Computed values

RPBE predicts that ZrB2 (space group P6/mmm) (AlB2-type structure, in shear on (11-22) along [-1-123], other stresses relaxed) has a τ_true(γ = 42%) of 36.3 GPa.
RPBE gives GaN (space group P6_3mc) (B4 phase, fixed isotropic pressure 8 GPa, shear plane (0001), shear direction [1-100], all other stresses relaxed, hydrostatic state as the reference for stress and strain) a τ_true(γ = 21%) of 15.2 GPa, a τ_true(γ = 24.5%) of 16.7 GPa, a τ_true(γ = 28%) of 17.8 GPa, a τ_true(γ = 31.5%) of 18.4 GPa and a τ_true(γ = 35%) of 18.4 GPa.